DFT-r2SCAN run on Sc5Cu4In (P4/mmm) finished: wavelength of the dip in reflectivity = 440 nm, reflectivity at the bottom of the spectral dip = 36 %
DFT-r2SCAN run on SrMg2Zn2Ga2 (R-3m) finished: wavelength of the dip in reflectivity = 650 nm, reflectivity at the bottom of the spectral dip = 49 %
DFT-r2SCAN run on IrZnGe2 (Cmcm) finished: wavelength of the dip in reflectivity = 460 nm, reflectivity at the bottom of the spectral dip = 46 %
DFT-r2SCAN run on CoCu2Al8 (C2/m) finished: wavelength of the dip in reflectivity = 550 nm, reflectivity at the bottom of the spectral dip = 64 %
DFT-r2SCAN run on TaV4Mo5 (P4/mmm) finished: wavelength of the dip in reflectivity = 430 nm, reflectivity at the bottom of the spectral dip = 55 %
DFT-r2SCAN run on TbAl2Si2 (P-3m1) finished: wavelength of the dip in reflectivity = 600 nm, reflectivity at the bottom of the spectral dip = 45 %
DFT-r2SCAN run on SrCu4Si2 (I4/mcm) finished: wavelength of the dip in reflectivity = 550 nm, reflectivity at the bottom of the spectral dip = 39 %
DFT-r2SCAN run on Sc6MgNi5 (Cmmm) finished: wavelength of the dip in reflectivity = 580 nm, reflectivity at the bottom of the spectral dip = 35 %
DFT-r2SCAN run on Cr2MnRu (P4mm) finished: wavelength of the dip in reflectivity = 650 nm, reflectivity at the bottom of the spectral dip = 53 %
DFT-r2SCAN run on yttrium dialuminide (P63/mmc) finished: wavelength of the dip in reflectivity = 740 nm, reflectivity at the bottom of the spectral dip = 52 %
DFT-r2SCAN run on Ni2SnGe (Pbcm) finished: wavelength of the dip in reflectivity = 410 nm, reflectivity at the bottom of the spectral dip = 45 %
DFT-r2SCAN run on Sc4IrZn2Ga (R-3m) finished: wavelength of the dip in reflectivity = 460 nm, reflectivity at the bottom of the spectral dip = 41 %
r²SCAN+rVV10 run on ZrNbTe4 (C2/m) finished: wavelength of the dip in reflectivity = 440 nm, reflectivity at the bottom of the spectral dip = 30 %
DFT-r2SCAN run on Y3PtIn5 (P-62m) finished: wavelength of the dip in reflectivity = 490 nm, reflectivity at the bottom of the spectral dip = 48 %
DFT-r2SCAN run on Sr3Pd2P4 (C2/m) finished: wavelength of the dip in reflectivity = 610 nm, reflectivity at the bottom of the spectral dip = 34 %
DFT-r2SCAN run on Ti2RuCu (P4/mmm) finished: wavelength of the dip in reflectivity = 480 nm, reflectivity at the bottom of the spectral dip = 45 %
r²SCAN+rVV10 run on Ag3GeTe4 (I-42m) finished: wavelength of the dip in reflectivity = 580 nm, reflectivity at the bottom of the spectral dip = 19 %
DFT-r2SCAN run on Sr2Pt4InAs3 (P-4m2) finished: wavelength of the dip in reflectivity = 420 nm, reflectivity at the bottom of the spectral dip = 32 %
DFT-r2SCAN run on Mg3InSn2 (Cmmm) finished: wavelength of the dip in reflectivity = 730 nm, reflectivity at the bottom of the spectral dip = 61 %
DFT-r2SCAN run on YSc3Ir2 (Pmc21) finished: wavelength of the dip in reflectivity = 400 nm, reflectivity at the bottom of the spectral dip = 44 %
DFT-r2SCAN run on Fe5Co3 (I4/mmm) finished: wavelength of the dip in reflectivity = 410 nm, reflectivity at the bottom of the spectral dip = 51 %
DFT-r2SCAN run on MgPt (Pm-3m) finished: wavelength of the dip in reflectivity = 570 nm, reflectivity at the bottom of the spectral dip = 65 %
DFT-r2SCAN run on Au4Zn3Al (I4/mmm) finished: wavelength of the dip in reflectivity = 500 nm, reflectivity at the bottom of the spectral dip = 70 %
DFT-r2SCAN run on Fe3Co4Ge (P4/mmm) finished: wavelength of the dip in reflectivity = 440 nm, reflectivity at the bottom of the spectral dip = 52 %